Simulation summary

At the HSE level, IrRuW<sub>2</sub> (P4/mmm, tetragonal) shows a c<sub>13</sub> of 259.3 GPa, a c<sub>33</sub> of 567.5 GPa, a c<sub>44</sub> of 208.2 GPa, a Poisson's ratio (Voigt–Reuss–Hill average) of 0.288, a polycrystalline P-wave velocity of 5.623 km s⁻¹ and a polycrystalline shear wave velocity of 3.066 km s⁻¹.
According to r²SCAN, Be<sub>4</sub>CdTe<sub>5</sub> (I-4m2, tetragonal) has a c<sub>13</sub> of 39.36 GPa, a c<sub>33</sub> of 92.34 GPa, a c<sub>44</sub> of 38.14 GPa, a Poisson's ratio (Voigt–Reuss–Hill average) of 0.254, a polycrystalline P-wave velocity of 4.338 km s⁻¹ and a polycrystalline shear wave velocity of 2.491 km s⁻¹.
According to PBEsol+D3, HPSr (R3m, rhombohedral) has a c<sub>13</sub> of 26.77 GPa, a c<sub>33</sub> of 66.80 GPa, a c<sub>44</sub> of 36.22 GPa, a Poisson's ratio (Voigt–Reuss–Hill average) of 0.248, a polycrystalline P-wave velocity of 4.800 km s⁻¹ and a polycrystalline shear wave velocity of 2.776 km s⁻¹.
According to GGA-PBEsol, CsCdP (P63/mmc) has a c<sub>13</sub> of 9.75 GPa, a c<sub>33</sub> of 43.23 GPa, a c<sub>44</sub> of 13.51 GPa, a Poisson's ratio (Voigt–Reuss–Hill average) of 0.241, a polycrystalline P-wave velocity of 3.473 km s⁻¹ and a polycrystalline shear wave velocity of 2.028 km s⁻¹.
According to GGA-PBEsol, CdTe<sub>5</sub>Zn<sub>4</sub> (R3m, rhombohedral) has a c<sub>13</sub> of 29.07 GPa, a c<sub>33</sub> of 89.08 GPa, a c<sub>44</sub> of 18.47 GPa, a Poisson's ratio (Voigt–Reuss–Hill average) of 0.306, a polycrystalline P-wave velocity of 3.634 km s⁻¹ and a polycrystalline shear wave velocity of 1.920 km s⁻¹.
At the LDA level, GeO<sub>8</sub>SiSn<sub>2</sub> (I-4m2, tetragonal) shows a c<sub>13</sub> of 141.6 GPa, a c<sub>33</sub> of 437.9 GPa, a c<sub>44</sub> of 76.47 GPa, a Poisson's ratio (Voigt–Reuss–Hill average) of 0.329, a polycrystalline P-wave velocity of 7.244 km s⁻¹ and a polycrystalline shear wave velocity of 3.658 km s⁻¹.
At the GGA-PBEsol level, Co<sub>2</sub>NiSn<sub>2</sub> (P-6m2, hexagonal) (remark: not the ground state) shows a c<sub>13</sub> of 78.38 GPa, a c<sub>33</sub> of 313.6 GPa, a c<sub>44</sub> of 62.02 GPa, a maximum spin magnetic moment on a single atom of 1.024 μB, a Poisson's ratio (Voigt–Reuss–Hill average) of 0.312 and a polycrystalline P-wave velocity of 5.104 km s⁻¹.
According to r²SCAN, W2IrRh (P4/mmm) has a c<sub>13</sub> of 219.0 GPa, a c<sub>33</sub> of 571.5 GPa, a c<sub>44</sub> of 217.8 GPa, a Poisson's ratio (Voigt–Reuss–Hill average) of 0.270, a polycrystalline P-wave velocity of 5.604 km s⁻¹ and a polycrystalline shear wave velocity of 3.147 km s⁻¹.
According to GGA-PBEsol, Cu<sub>2</sub>NiTa (P4mm, tetragonal) has a c<sub>13</sub> of 181.5 GPa, a c<sub>33</sub> of 206.0 GPa, a c<sub>44</sub> of 123.4 GPa, a Poisson's ratio (Voigt–Reuss–Hill average) of 0.369, a polycrystalline P-wave velocity of 4.707 km s⁻¹ and a polycrystalline shear wave velocity of 2.143 km s⁻¹.
At the GGA-PBEsol level, VAuGa (P-62m) (remark: not the ground state) shows a c<sub>13</sub> of 103.2 GPa, a c<sub>33</sub> of 168.9 GPa, a c<sub>44</sub> of 58.37 GPa, a maximum spin magnetic moment on a single atom of 1.423 μB, a Poisson's ratio (Voigt–Reuss–Hill average) of 0.360 and a polycrystalline P-wave velocity of 4.187 km s⁻¹.
According to GGA-PBEsol, OSb<sub>2</sub>Sr<sub>5</sub>Te (P4/mmm, tetragonal) has a c<sub>13</sub> of 19.82 GPa, a c<sub>33</sub> of 78.05 GPa, a c<sub>44</sub> of 18.45 GPa, a Poisson's ratio (Voigt–Reuss–Hill average) of 0.244, a polycrystalline P-wave velocity of 3.944 km s⁻¹ and a polycrystalline shear wave velocity of 2.296 km s⁻¹.
According to N12, CuKNa<sub>4</sub>O<sub>2</sub>Se (P4/mmm, tetragonal) has a c<sub>13</sub> of 16.85 GPa, a c<sub>33</sub> of 111.1 GPa, a c<sub>44</sub> of 9.34 GPa, a Poisson's ratio (Voigt–Reuss–Hill average) of 0.288, a polycrystalline P-wave velocity of 4.698 km s⁻¹ and a polycrystalline shear wave velocity of 2.563 km s⁻¹.
At the HSE level, MoNiCu2 (P4mm) shows a c<sub>13</sub> of 135.2 GPa, a c<sub>33</sub> of 235.2 GPa, a c<sub>44</sub> of 103.6 GPa, a Poisson's ratio (Voigt–Reuss–Hill average) of 0.321, a polycrystalline P-wave velocity of 5.449 km s⁻¹ and a polycrystalline shear wave velocity of 2.796 km s⁻¹.
At the GGA-PBEsol level, tetragonal TaCuAg₂Te₄ (P4̄2m) shows a c<sub>13</sub> of 14.50 GPa, a c<sub>33</sub> of 52.36 GPa, a c<sub>44</sub> of 13.87 GPa, a Poisson's ratio (Voigt–Reuss–Hill average) of 0.267, a polycrystalline P-wave velocity of 2.558 km s⁻¹ and a polycrystalline shear wave velocity of 1.442 km s⁻¹.
According to GGA-PBEsol, C<sub>2</sub>SiTa (R3m, rhombohedral) has a c<sub>13</sub> of 109.6 GPa, a c<sub>33</sub> of 401.3 GPa, a c<sub>44</sub> of 49.45 GPa, a Poisson's ratio (Voigt–Reuss–Hill average) of 0.308, a polycrystalline P-wave velocity of 6.466 km s⁻¹ and a polycrystalline shear wave velocity of 3.407 km s⁻¹.
According to HSE, Br<sub>2</sub>KLi<sub>4</sub>N (R-3m, rhombohedral) has a c<sub>13</sub> of 15.54 GPa, a c<sub>33</sub> of 66.17 GPa, a c<sub>44</sub> of 21.72 GPa, a Poisson's ratio (Voigt–Reuss–Hill average) of 0.269, a polycrystalline P-wave velocity of 4.372 km s⁻¹ and a polycrystalline shear wave velocity of 2.459 km s⁻¹.